Calculated properties

Formula & System & Method & Remark & Result \\
\hline
Cl at the coincidence interface of Rh(111) with Ti(0001) & most stable site, one solute atom per 1.00 nm², matched at 16:13 surface cells, rotated by 13.9°, Ti strained by 1.6% and 1.6% & r²SCAN & an idealized interface, with no sites tried inside the Ti; a lower, rearranged form isn't counted & r_min(Cl–Ti) measured from the solute 2.32 Å; r_min(Cl–Rh) measured from the solute 2.34 Å; Hirshfeld-partitioned magnetic moment of solute Cl 0.00 μ_B; Voronoi polyhedral volume of the Cl solute atom 13.9 Å^3 \\
Cl at the Rh/TiN coincidence phase boundary with (111) planes facing each other and Ti-terminated TiN & energetically preferred site, 1.00 nm² of interface per solute atom, 16:13 surface cells matched at 13.9°, mismatch strain of -0.4% and -0.4% taken up by TiN & r²SCAN & an idealized interface, with no sites tried inside the TiN & r_min(Cl–Ti) measured from the solute 2.31 Å; r_min(Cl–Rh) measured from the solute 2.33 Å; QTAIM charge of the Cl solute -0.61 e; Hirshfeld-partitioned magnetic moment of solute Cl 0.00 μ_B; Voronoi polyhedral volume of the Cl solute atom 14.5 Å^3 \\